First-principles data

According to r2SCAN, tetragonal HfCo8 (#139) has a DOS within ~0.2 eV of EF of 0.770 states/eV per atom, a spin polarization near EF of -72.24 % and a highest spin moment of any atom of 1.781 μB.
At the PBEsol level, rhombohedral TlLi2BiCl6 (#148) (pressurized to 0.5 GPa) shows a conduction-band effective mass of 0.72 m0.
According to HSE06, ErZrBi (P4/nmm) (at 1.5 GPa) has a spin polarization near EF of -78.13 % and a highest spin moment of any atom of 2.264 μB.
According to SCAN, tetragonal HgSn2Se3 (#139) has a reflectance (589 nm) of 56.09 %, an optical constant n at 589 nm of 3.688, an imaginary refractive index (589 nm) of 3.409, an optical constant n at 193 nm of 1.009 and an imaginary refractive index (193 nm) of 1.583.
At the r2SCAN level, monoclinic ordered Ba1.5Sr1.5PbSi0.5Ge1.5 (#5) shows a volume per atom of 33.7 Å^3/atom.
At the r2SCAN level, monoclinic Cr3WTi2C6 (#12) (-1.5% axial strain in the [010] direction) shows a volume per atom of 9.5 Å^3/atom.
According to PBEsol, Hg2STe (I-42d) has a volume per atom of 29.7 Å^3/atom.
At the HSE06 level, tetragonal K5PdAgO2 (#123) (+1% axial strain in the [001] direction) shows a volume per atom of 29.8 Å^3/atom.
At the vdW-DF level, Na2MgHgF6 (R3) (R3 order with 50% unlike pairs) (remark: doubtful: it includes the strain energy of another functional's geometry) shows a formation energy from the elements of -3.02 eV atom⁻¹.
According to BEEF-vdW, tetragonal Fe2C (#140) has a DOS within ~0.2 eV of EF of 0.757 states/eV per atom, a spin polarization near EF of -46.70 %, a highest spin moment of any atom of 1.953 μB, a MAE (positive for easy axis) of -0.023 meV atom⁻¹, a K_MCA (> 0 for an easy axis) of -0.414 MJ/m³ and a μ_orb of the most magnetic element of 0.037 μB.
According to WC, monoclinic FePtPdNi (#10) has a DOS within ~0.2 eV of EF of 0.989 states/eV per atom, an average vF of 3.032 10⁵ m/s, a spin polarization near EF of -63.01 % and a highest spin moment of any atom of 3.093 μB.
According to PBEsol, tetragonal Sc4ZrHg (#123) has a volume per atom of 22.5 Å^3/atom.
According to DSH, rhombohedral CaZnGe2O6 (#148) has a calculated smallest direct gap of 7.259 eV.
At the BEEF-vdW level, hexagonal TaWIr6 (#187) shows a volume per atom of 15.0 Å^3/atom.
According to r2SCAN+SOC, monoclinic C4H7BrClNS2 (#9) has a calculated band gap Eg of 2.61 eV.
According to PBEsol, rhombohedral Ga2Al2BAs5 (#160) (-1.2% axial strain in the [0001] direction) has a strain energy per atom of 1.431 meV atom⁻¹ and a tension-positive uniaxial stress of -1.810 GPa.
According to MACE-MPA-0 (machine-learned potential), La2CrRu3P4 (P-4m2) has a formation energy from the elements of -0.88 eV atom⁻¹.
At the LDA level, CaCoSn (P4/nmm) (remark: doubtful) shows a volume per atom of 20.6 Å^3/atom.
According to PBEsol, monoclinic YAgAl (#12) has a formation energy from the elements of -0.45 eV atom⁻¹.
Experimentally, unstrained CdSnO3 (ilmenite, R-3) has a band gap of 3.07 eV. At the DD-RSH-CAM level, ilmenite-type CdSnO3 (-2% axial strain in the [11-20] direction) shows a calculated smallest direct gap of 4.103 eV.
At the r2SCAN+rVV10 level, tetragonal Ti2TaSn (#131) shows a DOS within ~0.4 eV of EF of 1.317 states/eV per atom.
According to OFR2, tetragonal Mn4Co3Ni (#123) has a calculated band gap Eg of 0.00 eV.
At the PET-MAD-S 1.6 (machine-learned potential) level, trigonal InB2NSb2 (#156) shows a volume per atom of 17.6 Å^3/atom.
At the r2SCANh level, triclinic InHO (#2) shows a calculated smallest direct gap of 1.766 eV.
At the PET-OMat-S (machine-learned potential) level, cubic Co5O8 (#216) shows a speed of sound (longitudinal, polycrystalline) of 6.453 km/s, a transverse acoustic velocity vT in polycrystalline form of 3.368 km/s and a Debye characteristic temperature from elastic data of 517.0 K.
At the PBEsol level, tetragonal MgMnRu4Ga2 (#123) (pressurized to 2.5 GPa) shows a unit cell dimension a of 4.200 angstrom, a lattice parameter c of 6.012 angstrom, a density of 9.757 g/cm^3, a mean nearest-neighbor separation of 2.565 angstrom, a smallest first-neighbour distance of magnesium of 2.618 angstrom and a largest Mg–ligand distance in the first coordination shell of 2.618 angstrom.
According to r2SCAN, Ti2Cr6C4AsP3 (Cm) (on the lattice of Ti2V6C4AsP3) (remark: doubtful) has a DOS within ~0.4 eV of EF of 0.486 states/eV per atom, a spin polarization near EF of 28.08 % and a highest spin moment of any atom of 2.062 μB.
According to LDA, Sc2FeTl4Sn2 (I4/mmm) has a total magnetic moment per atom of 0.00 μB/atom.
At the HSE06 level, monoclinic Bi2GaSbTe6 (#6) (30% unlike-species pairs, Pm ordering) (remark: doubtful: the cells may differ in a second way, such as a distortion that only some of them made, so their differences needn't come from the stated change) shows a calculated band gap Eg of 0.23 eV.
At the PBEsol level, monoclinic Mn2Pd3Ni (#12) (-2.4% axial strain in the [010] direction) shows a volume per atom of 13.5 Å^3/atom.
According to r2SCAN, orthorhombic Zr2TiCo2Si3 (#36) (biaxial ε∥ = -1%, (001) plane) has a largest Si–ligand distance in the first coordination shell of 2.903 angstrom and a (001) out-of-plane strain of 0.573 %.
According to revTPSS, W2NbGe2 (P4/mbm) has a DOS within ~0.2 eV of EF of 0.756 states/eV per atom.